Calculated properties

* α-cristobalite SiO2(101) with 4.9 single silanols per nm², reaction O-H* + SiMe3(OMe) → O-SiMe3* + MeOH (first ligand exchange), 1.63 nm² cell: HSE06-D3(BJ)//r2SCAN+rVV10 (remark: r2SCAN+rVV10 missed its lab check on barriers) activation energy from the adsorbed state 1.38 eV, apparent activation energy (TS relative to the separated reactants) 0.49 eV, backward barrier from the adsorbed products 1.83 eV
* Si(100)-(2×1), with one F on each dimer atom, etch step (*Si)2(*SiF)Si• + NF3(g) → (*Si)2(*SiF)SiF + NF2(g) (the dangling bond taking F from NF3), 1.18 nm² cell: HSE06-D3(BJ)//r2SCAN+rVV10 with a ωB97M-V cluster correction (remark: r2SCAN+rVV10 missed its lab check on barriers; semilocal DFT tends to lower or remove radicals' barriers) activation energy from the adsorbed state 0.41 eV, E(TS) − E(separated reactants) 0.28 eV, backward barrier from the surface-bound products 3.60 eV, overall activation barrier including desorption (largest uphill energy difference from any state to a later one) 0.41 eV